Calculated properties

| Compound | Symmetry | Case | Theory | Remark | Result |
|---|---|---|---|---|---|
| an extra Ru atom in organosilicate glass (SiCOH) with two methyl groups to three Si | - | charge +2, Fermi level at mid-gap, mean over cells' lowest sites | r2SCAN | not checked against measurements; the glass is a bond-switching model | solution energy (against bulk Ru) 7.08 eV; solution energy (against a free Ru atom) 0.81 eV |
| TiAl3 | I4/mmm | interstitial B, most stable site, B taken from B2H6 with release of H2 | RPBE on rescaled r2SCAN geometries | not checked against measurements | solution energy (without zero-point energy) 1.05 eV; solution energy (with zero-point energy from r2SCAN) 0.74 eV |
| V2N | P-31m | Co dopant on a N site (Co_N), the lowest of the inequivalent sites, rich limits set by the pure elements or spontaneous vacancies, ignoring other compounds | optB86b-vdW on r2SCAN geometries | not checked against measurements | solution energy (V-rich, Co from bulk Co) 2.12 eV; solution energy (N-rich, Co from bulk Co) 5.40 eV |
| an extra Li atom in amorphous MgSiO3 | - | charge +1, Fermi level at mid-gap, mean over cells' lowest sites | HSE06 on r2SCAN geometries | not checked against measurements; a learned potential made the glass; the glass settled further in some cells | solution energy (against a free Li atom) -4.23 eV |
| an extra Ru atom in amorphous LaAlO3 | - | charge +1, Fermi level at mid-gap, mean over cells' lowest sites | PBEsol on r2SCAN geometries | not checked against measurements; a learned potential made the glass | solution energy (against bulk Ru) 3.12 eV; solution energy (against a free Ru atom) -4.65 eV |
| ZrN | Fm-3m | Mn on N's site | optB86b-vdW on r2SCAN geometries | not checked against measurements | solution energy (against bulk Mn and N2) 7.23 eV |
| an extra Zn atom in amorphous Si4O5N2 | - | charge 0, mean over cells' lowest sites | PBEsol on r2SCAN geometries | not checked against measurements; a learned potential made the glass | solution energy (against bulk Zn) 0.79 eV; solution energy (against a free Zn atom) -0.80 eV |
| added Ru atom in a-Zn2SiO4 | - | charge +1, Fermi level at mid-gap, mean over cells' lowest sites | r2SCAN+rVV10 on r2SCAN geometries | not checked against measurements; a learned potential made the glass | solution energy (against bulk Ru) 2.10 eV; solution energy (against a free Ru atom) -4.57 eV |
| a-SiCN:H with 39 at.% H (modeled as Si36N22C28H54) | - | one NH3 molecule, at one cell's lowest site, centred 2.51 Å from the nearest atom of the undisturbed glass, closest contact H to H 2.26 Å | r2SCAN+rVV10 | not checked against measurements; the glass is a bond-switching model | solution energy (from the free gas, negative if bound) -0.52 eV; zero-point correction to the solution energy 0.06 eV |
| hydrogen-free a-SiOC containing 9 at.% carbon (Si42C10O64 cell) | - | one CO2 molecule, at one cell's lowest site, centred 2.9 Å from the nearest atom of the undisturbed glass, closest contact C to O 2.90 Å | PBE0-D3(BJ) on r2SCAN+rVV10 geometries | not checked against measurements; the glass is a bond-switching model; for the intact gas, which may also react with the glass | solution energy (from the free gas, negative if bound) -0.50 eV |
| IrSi | Pnma | one H atom captured by the Si monovacancy, H next to 2 Ir, including the vacancy's formation, H taken from H2 gas, removed Si referred to the pure element | RPBE on rescaled r2SCAN geometries | not checked against measurements | solution energy (without zero-point energy) 2.88 eV; solution energy (with zero-point energy from r2SCAN) 2.94 eV |
| Ta4N3 | I4/mmm | Al dopant on a N site (AlN), an ordered alloy, the lowest of the inequivalent sites | r2SCAN | not checked against measurements | solution energy (against bulk Al and N2) 7.73 eV |